Within HSE, As on Si's site next to vanadium (V, which isn't a vacancy) on Si's site in 4H-SiC [P63mc] (4H polytype, charge +1, spin 1/2, on the hexagonal site of Si and the quasi-cubic site of Si, about Cs symmetry, nucleus: Si with 4 C at 1.87 to 1.90 Å, 3.04 Å from the atom with the most spin) (remark: the isotropic part lacks core polarization) is found to have a ²⁹Si A-tensor principal component of least magnitude of -36.5 MHz, a ²⁹Si A-tensor principal component of second-largest magnitude of -37.0 MHz and a silicon-29 hyperfine interaction along the principal axis of strongest coupling of -44.3 MHz.

An O atom (of a hydroxyl; neighbours Ga at 2.15 Å (which has 5 O), In at 2.16 Å (5 O), In at 2.35 Å (6 O); H at 0.979 Å; 0.98 Å from the defect) at interstitial H (charge +1; as a hydroxyl; nearest metals Ga at 2.5 Å, In at 2.6 Å, In at 2.9 Å, Ga at 3.1 Å and Ga at 3.2 Å) in amorphous In-Ga oxide (In:Ga = 1:1) (1 eV broadening, energy scale calibrated to ZnO's measured peak) was studied in r2SCAN with a full core hole (remark: such values missed their lab check; a learned potential made the glass), where its O K-edge onset energy (σ = 0.25 Mb) equals 533.55 eV, its O K-edge XAS centroid (528–548 eV) equals 539.14 eV, its photon energy of the 1st of 2 absorption maxima at the oxygen K edge equals 536.6 eV and its energy of the 2nd of 2 maxima in the oxygen K-edge X-ray absorption spectrum equals 539.7 eV.

A V_O-S_O pair in β-Ga2O3 [C2/m] (in its lowest form at each charge) was studied in HSE (remark: the pair may not be bound; its two charges lie on unlike sites or axes; not checked against measurements), where its trap level Et − Ev (4+/2+) equals 1.12 eV, its pressure dependence of the (+4/+2) level above EV, d(ET − EV)/dP equals -1 meV/GPa and its pressure derivative of the (+4/+2) level depth below the conduction-band minimum equals 47 meV/GPa.

Within PBEsol on rescaled r2SCAN geometries, a freestanding 5.01 nm (100) film of cubic Ir [Fm-3m] (26 atomic layers, 300 K, current along [011]) (remark: not checked against measurements) is found to have a G_ball/W (ΔEF = -0.2 eV) of 106 G₀/nm, a G_ball/W (ΔEF = -0.1 eV) of 107 G₀/nm, a G_ball/W (ΔEF = +0.1 eV) of 111 G₀/nm and a G_ball/W (ΔEF = +0.2 eV) of 112 G₀/nm.

SiH3(NiPr2) adsorbed on bare wurtzite-phase ZnO(10-10) (coverage 0.75 per nm², intact) was studied in RPBE-D3//r2SCAN+rVV10 (remark: not checked against measurements; at best metastable, as a reacted form is lower in r2SCAN+rVV10), where its E_ads (negative for stable adsorption) equals -1.47 eV.

the gas-phase oxidative addition RhCl3 + PH3 → RhH(PH2)Cl3 was studied in transition-state theory with Eckart tunneling on ωB97M-V//ωB97X-D3(BJ) (remark: this method missed its lab check on rates; a ground state's spin is unsure; spin-contaminated; a lower saddle may exist; overstated, as the saddle lies below the reactants; may be far slower at low pressure; the pair may be trapped as a complex), where its common logarithm of the limiting high-pressure reaction probability per collision at 100 °C equals -2.7, its common logarithm of the limiting high-pressure reaction probability per collision at 200 °C equals -3.0, its common logarithm of the limiting high-pressure reaction probability per collision at 300 °C equals -3.1 and its common logarithm of the limiting high-pressure reaction probability per collision at 400 °C equals -3.2.

Within PBEsol ΔSCF on r2SCAN geometries, a Si_In-O_P pair in zinc-blende InP (charge +2, atom: P with 1 Si at 2.30 Å and 3 In at 2.60 to 2.61 Å, 2.3 Å from the defect) (remark: such values missed their lab check, which had only other elements; one k-point can split like atoms by about 0.3 eV) is found to have a P 2p binding energy shift with respect to the pristine bulk of 0.67 eV.

The band of the Sn-Cl stretch of Cl bonded to Sn (one mode per cell) at the reacting site after the step HfCl4 → HfCl3* + Cl* on bare rutile SnO2(110) (1.3 nm² cell) was studied in GGA-PBEsol (remark: not checked against measurements; the product may have lower forms; less sure, as it couples to atoms that were held; rough, from few k-points), where its infrared intensity per cell, sum of the two in-plane polarizations equals 2.7 km/mol.

Within optB88-vdW//rev-vdW-DF2, a N(CH3)2 overlayer on the Al/Cu-terminated θ-CuAl2(101) surface (1.41 nm² cell) (remark: not checked against measurements; the surface itself rearranges; may be far too high, as forms that rebuild the surface were set aside) is found to have a mean formation energy per adsorbate at 6.4 per nm², referenced to CH4(g), NH3(g) and H2(g) of 1.64 eV.

WBr5 + SiHCl3 → W(SiCl3)Br4 + HBr (silylation, gas phase) was studied in r2SCAN-D4//ωB97X-D3(BJ) (remark: not checked against measurements; strong spin-orbit coupling is left out), where its ΔH of reaction at 298 K equals 85.0 kJ/mol.

Within r2SCAN+rVV10, rhombohedral Sb2Te3 [R-3m] (tetradymite structure, in shear on (0001) along [1-100], other stresses relaxed) is found to have a stiffness of the softest long-wavelength acoustic mode at a shear strain of 4.4% of 3.1 GPa.

an O vacancy near the interface of SiO2 on the polar faces of 4H-SiC (2.6 Å into the amorphous SiO2 from interface 1, the Si face, (0001), of 4H-SiC against SiO2) was studied in TASK (remark: one site in one model; one charge is only metastable; the carrier is trapped on other atoms nearby; the same calculation in HSE06 missed its lab check), where its +1/0 CTL referenced to the 4H-SiC VBM equals -0.26 eV.